ScInAlN₃ (space group P3m1, #156), neutral Va_N defect (next to 3 Al and 3 In), 24-atom supercell, referenced to the pure elements by LDA (remark: doubtful: it includes the strain energy of another functional's geometry) -> energy of formation 3.4 eV
Sc₂InN₃ (space group P3̄m1, #164), neutral Va_In defect, 48-atom supercell, referenced to the pure elements by PBEsol (remark: doubtful) -> energy of formation 4.8 eV
phenacite-type germanium nitride, neutral Va_Ge defect, 28-atom cell, N-rich growth conditions by SevenNet-l3i5 (machine-learned potential) -> energy of formation 8.9 eV
GeSb₂SeTe₃ (space group R3m, #160), neutral Va_Te defect (next to 6 Sb), (0001) biaxial strain ε = -1.5% (indexed on the ordered crystal's axes), 28 atoms per cell, elemental reference states by PET-OMat-S (machine-learned potential) (remark: doubtful: it includes the strain energy of another functional's geometry) -> energy of formation 1.4 eV
In₂GaP₃ (space group Imm2, #44), neutral Ga_P defect (next to 2 Ga and 2 In), 30-atom supercell, referenced to the pure elements by r2SCAN -> energy of formation 2.5 eV
ordered Ta₀.₅Nb₀.₅P (space group Imm2, #44), neutral Va_Ta defect, 36-atom supercell, referenced to the pure elements by PBE (remark: doubtful) -> energy of formation 4.3 eV
HfZr2TiO8 (space group I-4), neutral Cu interstitial, 24-atom cell, from the pure elements by PBE -> energy of formation 4.4 eV
cesium manganese iodide (space group P6₃/mmc, #194), neutral Va_Mn defect, 30-atom supercell, referenced to the pure elements by PBEsol (remark: doubtful: it includes the strain energy of another functional's geometry) -> energy of formation 1.7 eV
Ti₄C₃N (space group R3̄m, #166), neutral Va_N defect, 32-atom supercell, referenced to the pure elements by PBE -> energy of formation 2.7 eV
antimony triselenide (space group Pnma, #62), neutral Oᵢ defect, 40-atom cell, Sb-rich growth conditions by MACE-MPA-0+D3(BJ) (machine-learned potential) -> energy of formation -1.3 eV
SnHfNb₂S₈ (space group P3m1, #156), neutral Va_S defect (site 2 of 8), 48-atom supercell, referenced to the pure elements by PBE+D3(BJ) -> energy of formation 4.0 eV
ZrSnSe₄ (space group P3̄m1, #164), neutral Va_Sn defect, 24-atom supercell, referenced to the pure elements by PBE (remark: doubtful: it includes the strain energy of another functional's geometry) -> energy of formation 2.6 eV
dhcp Al (space group P63/mmc), neutral Al vacancy (site 2 of 2), 48-atom cell, from the pure elements by PBEsol+D3(BJ) (remark: doubtful: it includes the strain energy of another functional's geometry) -> energy of formation 1.0 eV
TiNbCN (space group I4̄m2, #119), neutral Va_C defect (next to 2 Nb and 4 Ti), 32-atom supercell, referenced to the pure elements by PET-MAD-S 1.6 (machine-learned potential) -> energy of formation 1.2 eV
Na3LiAl4O8 (space group C2), neutral Na vacancy (site 2 of 2), 32-atom cell, from the pure elements by PBE (remark: doubtful: it includes the strain energy of another functional's geometry) -> energy of formation 4.0 eV
rutile-type silica, neutral Va_Si defect, 24-atom cell, Si-rich growth conditions by PBE (remark: doubtful: it includes the strain energy of another functional's geometry) -> energy of formation 13.2 eV
MoSeTe (space group P63mc), neutral Se vacancy, 24-atom cell, from the pure elements by rev-vdW-DF2 -> energy of formation 3.3 eV
galena (PbS) (space group Fm-3m), neutral S-on-Pb antisite, 32-atom cell, S-rich by PBEsol -> energy of formation 1.8 eV
hcp yttrium, neutral Cᵢ defect, 36-atom supercell, referenced to the pure elements by PBEsol -> energy of formation -0.5 eV
Zn3S2Se (space group R3m), neutral S vacancy (site 1 of 2), 24-atom cell, from the pure elements by PBEsol -> energy of formation 3.7 eV
ordered Hf₀.₅Ti₀.₅O₂ (space group I4̄m2, #119), neutral Va_Ti defect, 30-atom supercell, referenced to the pure elements by PET-OMat-S (machine-learned potential) -> energy of formation 15.5 eV
nickel cobalt sulfide (space group I4₁/amd, #141), neutral Va_Ni defect, 28-atom supercell, referenced to the pure elements by PBEsol -> energy of formation 1.8 eV
Hf3Zr2N5 (space group R-3m), neutral N vacancy (site 2 of 3), 30-atom cell, from the pure elements by r2SCAN+SOC (remark: doubtful: it includes the strain energy of another functional's geometry) -> energy of formation 3.5 eV
L12 Cu₃Au, neutral Va_Au defect, 32-atom cell, Cu-rich growth conditions by r2SCAN -> energy of formation 1.4 eV
ordered Sn₀.₂₅Ge₀.₇₅ (space group R3m, #160), neutral Va_Ge defect (next to 3 Ge and 1 Sn), 28-atom cell, Sn-rich growth conditions by PET-OMat-S (machine-learned potential) -> energy of formation 1.6 eV
GeSi₂N₄ (space group Cc, #9), neutral Va_N defect (site 2 of 4), 28-atom supercell, referenced to the pure elements by PBEsol -> energy of formation 3.4 eV
ordered W₀.₅Mo₀.₅S₂ (space group P6̄m2, #187), neutral W_Mo defect, 24-atom supercell, referenced to the pure elements by optB86b-vdW (remark: doubtful: it includes the strain energy of another functional's geometry) -> energy of formation 0.2 eV
Cs₂RbI₃ (space group I4/mmm, #139), neutral Va_Cs defect, 30-atom supercell, referenced to the pure elements by MACE-MPA-0 (machine-learned potential) -> energy of formation 2.3 eV
KNa₅S₆ (space group Amm2, #38), neutral Na_S defect (site 1 of 2), 36-atom supercell, referenced to the pure elements by revPBE (remark: doubtful: it includes the strain energy of another functional's geometry) -> energy of formation 0.2 eV
PdNiAs (space group P31m, #157), neutral Va_Ni defect, 27-atom supercell, referenced to the pure elements by PBE -> energy of formation 0.4 eV
MgIr₂O₄ (space group Fd3̄m, #227), neutral Va_O defect, 28-atom supercell, referenced to the pure elements by SevenNet-0 (machine-learned potential) -> energy of formation 0.5 eV
GeBiSbTe₄, neutral Bi_Te defect (next to 3 Bi) in a sheet, 28-atom supercell, referenced to the pure elements by PBEsol -> energy of formation 0.7 eV